First-principles data

[r²SCAN] (Mg, W)-codoped w-AlN with Mg on 12.5% and W on 4.17% of cation sites, fully relaxed, single Al40Mg6W2N48 SQS, single domain (remark: not checked against measurements): 33 component of the piezoelectric stress tensor e = 1.78 C m⁻², 31 component of the piezoelectric stress tensor e = -0.57 C m⁻², 15 component of the piezoelectric stress tensor e = -0.26 C m⁻², thin-film piezoelectric stress constant e31,f (clamped) = -1.22 C m⁻²
[HSE06] interstitial-type O defect near the boundary of non-crystalline Al2O3 on non-crystalline InGaZnO4, 0.5 Å from interface 1 in a-InGaZnO4, bonded to 1 O for q = +2 and to 2 Ga + 1 Zn for q = -2 (remark: one site in one model; this method missed its lab check): trap energy ET − EV for the +1/0 transition, with respect to the a-Al2O3 valence band = 0.91 eV, trap depth below the conduction band of amorphous Al2O3, +1/0 transition = 4.53 eV
[ωB97M-V//ωB97X-D3(BJ)] gaseous PtCp(OH), name: (cyclopentadienyl)(hydroxo)platinum (remark: not checked against measurements): vertical ionization potential = 8.11 eV, adiabatic ionisation potential (AIP) = 7.34 eV, vertical electron affinity = 0.91 eV, AEA with rearrangement upon electron attachment = 1.61 eV
[RPBE] single adatom of W on Cu(111) with one quarter of its top-layer sites taken by Zn (remark: not checked against measurements; the added element's arrangement is assumed): lowest hopping diffusion barrier = 0.228 eV
[ωB97M-V//ωB97X-D3(BJ)] removal of one neutral hydrogen atom from gaseous AlH2(OSiH3)⁻ to leave AlH(OSiH3)⁻ (remark: not checked against measurements): energy change on dissociation at 0 K = 2.46 eV
[HSE06] N on O's site in amorphous In-Ga oxide (In:Ga = 3:1), mean over 6 sites with 3 In + 1 Ga around the replaced O (remark: a learned potential made the glass; not checked against measurements, and a related check on crystals missed): (+/−) CTL above the VBM = 1.71 eV
[LAK on r2SCAN geometries] amorphous InGaZnO4 (cooled at 270 K/ps), Ga atom (bonded to 6 O; 3.53 Å from the defect) at an O vacancy holding one H (charge -1; as H on metal; the missing O was bonded to 2 In and 2 Zn; nearest metals Zn at 1.7 Å, Zn at 1.9 Å, In at 2.7 Å, In at 2.7 Å and Ga at 3.2 Å) (remark: such values missed their lab check; a learned potential made the glass; metals trap two of the electrons, and in HSE06 such forms are almost never as stable as charge +1; includes a lasting rearrangement of the glass; the sign means little, as η is near 1): gallium-71 quadrupolar coupling C_Q = 4.2 MHz
[PBE0-D3(BJ)/SMD//B3LYP-D4] aqueous cleavage of the Si-O bond of Si(OH)3-OGe(OH)3 (a cluster model of SiGe's oxide) by water (helped by H3PO4), associative pathway, 3 additional explicit waters, etchant concentration 1 mol/L (remark: this method missed its lab check): free energy of the Si–O bond-breaking transition state TS4 relative to the isolated reactants at 25 °C = 75.5 kJ/mol, ΔGPC relative to isolated reactants (T = 25 °C) = 9.3 kJ/mol
[ωB97M-V//r2SCAN+rVV10] amorphous Al2O3 with 7.2×10¹⁴ OH/cm², reaction O-H* + Mo(NMe2)4 → O-Mo(NMe2)3* + HNMe2 (Mo(NMe2)4 = tetrakis(dimethylamido)molybdenum), slab cell with a surface area of 1.11 nm² (remark: r2SCAN+rVV10 missed its lab check on barriers; a lower path may exist; a structure isn't fully relaxed; one patch of a glass that a learned potential made; the slab has a lower form): transition-state energy relative to the separated reactants = -1.13 eV
[r2SCAN+rVV10] ZrO2 with the monoclinic P21/c structure, Y acceptors on 18.8% of the cation sublattice, O-site vacancies (4.69%) providing charge compensation, stress-free, Zr26Y6O61 SQS supercell, one configuration (remark: not checked against measurements; the polar phase is strongly distorted; a more distorted form of the stress-free polar phase is lower): energy difference from the polar Pca2_1 phase, E − E(Pca2_1) = -7.1 meV per formula unit
[r2SCAN+rVV10] vacancy-compensated Gd-doped Pca2₁ Hf0.5Zr0.5O2, Gd on 6.25% of cation sites and vacancies on 1.56% of O sites, film constrained in plane to the (111) net of the polar phase, biaxially strained by 0%, own lowest-energy orientation, alloy modeled by one Hf15Zr15Gd2O63 SQS (remark: not checked against measurements): shortest axis of the pseudocubic unit cell = 5.061 Å, middle pseudocubic lattice parameter = 5.100 Å, pseudocubic long-axis length = 5.263 Å
[rev-vdW-DF2] CH3C(CH2)(CH3)NH2 adsorbed on the N/Ti termination of TiN(100): minimum adsorbate–surface C–Ti distance = 2.23 Å, minimum adsorbate–surface N–Ti distance = 2.27 Å, maximum C-C bond length within the adsorbate = 1.54 Å, C–N bond length in the adsorbate = 1.52 Å
[PBE0-D3(BJ)//ωB97X-D3(BJ)] gas-phase dissociative ionization e⁻ + MeOCH2CH2OMe → CH3OCH2CH2OCH2 + H⁺ + 2 e⁻, parent molecule: 1,2-dimethoxyethane: 0 K thermochemical threshold energy = 17.56 eV
[transition-state theory on RPBE with r2SCAN+rVV10's prefactor] lone Mo adatom on an Zn-doped Mo(110) surface (1/4 of top-layer sites substituted) (remark: not checked against measurements; the added element's arrangement is assumed; the prefactor is assumed, and may be tenfold off): single-path rate of place exchange between adatom and surface atom at 25 °C = 2.2e-06 s⁻¹, single-path rate of place exchange between adatom and surface atom at 100 °C = 0.010 s⁻¹, single-path rate of place exchange between adatom and surface atom at 250 °C = 150 s⁻¹, single-path rate of place exchange between adatom and surface atom at 400 °C = 31000 s⁻¹
[CCSD(T)//ωB97X-D3(BJ)] IrF⁻ formation by electron attachment to gas-phase IrF2 with loss of a neutral fluorine atom (remark: not checked against measurements): 0 K thermochemical threshold energy = 2.97 eV
[r2SCAN on HSE06 geometries] alpha-quartz SiO2 (P3221), P on Si's site next to interstitial O, charge 0, spin 1/2, about C2 symmetry: N↑ − N↓ summed over all O atoms = 1.02 electrons, N↑ − N↓ summed over all P atoms = -0.02 electrons, N↑ − N↓ summed over all Si atoms = 0.00 electrons